DFT results

## COS on a (2×2)-O overlayer at fcc hollows on Ir(111), θ_O = 1/4 ML, coverage 0.98 per nm², intact
rev-vdW-DF2 results
remark: at best metastable, as a reacted form is lower in r2SCAN+rVV10
shortest interfacial S-Ir bond, adsorbate S to substrate Ir: 2.30 Å

## gaseous TeCl(NEtMe)⁻, doublet, anion of: chloro(ethylmethylamido)tellurium
ωB97X-D3(BJ) results
E_ZPE: 3.003 eV

## glassy InGaZnO4, Ga atom (bonded to 4 O; to 5 O without the defect; 2.29 Å from the defect) at an O vacancy holding one H (charge +1; as H on metal; the missing O was bonded to 1 In, 1 Ga and 1 Zn; nearest metals In at 1.9 Å, Ga at 2.3 Å, Zn at 2.4 Å, In at 2.8 Å and In at 3.4 Å)
LAK on r2SCAN geometries results
remark: such values missed their lab check; a learned potential made the glass
⁷¹Ga NMR quadrupolar coupling parameter C_Q: 27.9 MHz

## amorphous In-Ga-Zn oxide (In:Ga:Zn = 5:1:6), O atom (neighbours Ga at 1.84 Å (which has 4 O), Zn at 1.95 Å (3 O), In at 2.10 Å (5 O); 2.49 Å from the defect) at an O vacancy holding two H (charge +1; as two H on metals; the missing O was bonded to 4 Zn; nearest metals Zn at 1.8 Å, Zn at 1.9 Å, Zn at 1.9 Å, Zn at 2.1 Å and Ga at 3.5 Å)
HSE06 on r2SCAN geometries results
remark: a learned potential made the glass; the structure isn't a minimum in HSE06; this form is never the stable one in HSE06
isotropic ¹⁷O hyperfine constant a_iso: -13.9 MHz
¹⁷O HFC tensor principal value of least magnitude: -7.4 MHz
intermediate-magnitude principal value of the ¹⁷O hyperfine tensor: -7.4 MHz
¹⁷O hyperfine coupling A_zz (largest-magnitude principal value): -26.9 MHz

## the reaction Mo((CH3)3CN)2(NH2)* → Mo((CH3)3CNH)((CH3)3CN)(NH)* on Mo/N-terminated β-Mo2N(001)
optB88-vdW//rev-vdW-DF2 results
remark: this method puts whole depositions too far uphill; the program warned about an electronic state
energy change of the surface reaction, each species adsorbed on its own: 0.20 eV

## gas-phase dissociative ionization e⁻ + SiH3(dmae) → SiH3 + dmae⁺ (rearranged) + 2 e⁻, dmae: 2-dimethylaminoethoxo
r2SCAN-D4//ωB97X-D3(BJ) results
remark: not checked against measurements
0 K thermochemical threshold energy: 9.41 eV

## a-InGaZnO (In:Ga:Zn = 1:2:1), O atom (bonded to 3 In and 1 Ga at 1.98 to 2.23 Å), defect-free, quenched sample 4
HSE06 on r2SCAN geometries results
remark: such values missed their lab check; a learned potential made the glass
¹⁷O C_Q: 1.72 MHz

## CCCCC adspecies on the Si termination of NiSi2(111)
optB88-vdW//rev-vdW-DF2 results
remark: the same calculation in rev-vdW-DF2 missed its lab check
ΔE_f [CH4(g)/H2(g) reference]: 10.57 eV

## w-Al0.75Sc0.25N:Gd with Gd at 16.7% of cation sites, stress-free, one quasi-random Al28Sc12Gd8N48 cell, lowest unconstrained path found for polarization reversal in 48 formula units
DFT-LDA results
remark: not checked against measurements
polarization reversal barrier: 47.5 meV per formula unit

## amorphous Si3N4 with 4.3 NH2 and 4.3 NH per nm², C atom (in C2H4O; bonded to 3 H and C) of reacted MeCHO (inserted into a surface Si-N bond), coverage 0.86 per nm²
HSE06 ΔSCF on r2SCAN+rVV10 geometries results
remark: not checked against measurements; one small patch, and a learned potential made the glass; the surface is metastable, as it has a lower form; other products may be lower
core-level C 1s binding-energy shift (relative to C bonded to 3 H and C in gaseous MeCHO): -2.26 eV

## RuAl(110) (clean surface), C atom (bonded to 2 O and C, and to Ru of the surface) of intact adsorbed acetic acid, coverage 1.00 per nm²
r2SCAN+rVV10 results
smallest bonded C–O distance: 1.35 Å
largest bond length d(C–O): 1.44 Å
C-C bond distance: 1.50 Å
bond length between adsorbate C and surface Ru: 2.09 Å
vertical position with respect to the top non-H surface atom prior to adsorption: 2.0 Å

## bare Ru(0001), N atom (in N2; bonded to N) of reacted N2O (split into N2 (on Ru) and O (on Ru)), coverage 0.99 per nm²
r2SCAN ΔSCF on r2SCAN+rVV10 geometries results
remark: not checked against measurements; other products may be lower
core-level N 1s binding-energy shift (relative to N bonded to N and O in gaseous N2O, after adding the adsorbate-free surface's work function): -8.85 eV
initial-state part of the N 1s shift (relative to N bonded to N and O in gaseous N2O, after adding the adsorbate-free surface's work function): -3.47 eV
final-state (screening) part of the N 1s shift (relative to N bonded to N and O in gaseous N2O, after adding the adsorbate-free surface's work function): -5.38 eV

## gas-phase dissociation Sn(OtBu)⁺ → Sn + OtBu⁺ (rearranged)
ωB97M-V//ωB97X-D3(BJ) results
remark: not checked against measurements; an atom's spin-orbit lowering may be too small
energy of dissociation at 0 K: 2.80 eV

## AlN(0001) with three NH2 and one NH3 per four surface Al atoms, bis(cyclopentadienyl)dihydridomolybdenum adsorbed, 1.00 nm² cell
r2SCAN+rVV10 results
remark: the polar slab has an unscreened field
dipole moment change per cell upon adsorption (positive end outward = positive): 0.19 e Å
zero-point energy correction to the adsorption energy: 0.01 eV
entropy change on adsorption (harmonic approximation, 250 °C, 1 bar): -171 J/(mol K)

## hydroxyl-bearing (111) face of In2O3 (bixbyite structure) with 3.4 OH per nm² in bridging sites, gain peak (mostly the umbrella of CH3 bonded to Si; the higher in wavenumber of 2 such) in the infrared difference spectrum (after less before, reacting groups only, field normal to the surface, 20 cm-1 line width) of the step O-H* + SiMe3(NMe2) → O-SiMe3* + HNMe2, 1.8 nm² cell
r2SCAN+rVV10 results
remark: not checked against measurements; noisy force constants; the product may have lower forms
per-cell gain in infrared absorption intensity, given as that of one equally tall line: 10 km/mol

## a-InGaZnO (In:Ga:Zn = 1:1:2), random O atom, defect-free
r2SCAN with a full core hole results
remark: such values missed their lab check; a learned potential made the glass
O K-edge XAS onset energy averaged over the 6 sites coordinated by 1 In, 1 Ga and 1 Zn (at a cross section of 0.25 Mb, broadened by 1 eV, aligned to the experimental ZnO peak): 531.92 eV
average O K-edge NEXAFS onset energy (5 sites each bonded to 1 In and 3 Zn, 0.25 Mb cross-section criterion, 1 eV broadening, aligned using the experimental ZnO peak): 532.06 eV
centre of gravity of the oxygen K-edge absorption spectrum over 528–548 eV, with 1 eV broadening and calibration to the measured peak of ZnO, averaged across 32 sites: 538.55 eV
O K-edge absorption centroid (528–548 eV, 1 eV broadening, calibrated to the measured ZnO peak, minimum over 32 sites): 537.99 eV
highest O K-edge XAS centroid among 32 sites (528–548 eV window, 1 eV broadening, aligned to the experimental peak of ZnO): 538.94 eV
site-to-site variation (1σ) in the O K-edge XAS centroid energy across 32 sites: 0.22 eV